First-principles data

r2SCAN+rVV10//rev-vdW-DF2 run on *PH2 → *PH + *H over Mo(110) (remark: not checked against measurements) finished: reaction energy (each species adsorbed separately) = -1.18 eV
HSE06-D3(BJ)//r2SCAN+rVV10 run on amorphous SiO2 surface with an OH density of 4.1 nm⁻², reaction O-H* + Mo(NtBu)2(NMe2)2 → O-Mo(NtBu)(NHtBu)(NMe2)2* (Mo(NtBu)2(NMe2)2 = bis(tert-butylimido)bis(dimethylamido)molybdenum), surface cell area 1.45 nm² (remark: not checked against measurements; one patch of a glass that a learned potential made; the reference surface relaxed to a lower form; the slab has a lower form) finished: reaction energy (from the separated reactants to the adsorbed products) = -1.67 eV
HSE06-D3(BJ)//r2SCAN+rVV10 run on amorphous Al2O3 with 7.2 OH per nm², reaction O-H* + MoCl5 → O-MoCl4* + HCl at a full inhibitor layer of 1-octanethiol (bound by OctSH + OH* → C8H17S* + H2O; 4.5 per nm²), less one molecule per cell,, 1.11 nm² cell (remark: not checked against measurements; one patch of a glass that a learned potential made; the slab has a lower form) finished: reaction energy (from the separated reactants to the separated products) = 0.44 eV
rev-vdW-DF2//r2SCAN+rVV10 run on bare ruthenium(0001), reaction ethanedithiol → C2H5S2* + H* (by C-H scission; ethanedithiol = 1,2-ethanedithiol), surface cell area 1.01 nm² (remark: not checked against measurements) finished: reaction energy (from the separated reactants to the adsorbed products, with the surface annealed) = -3.10 eV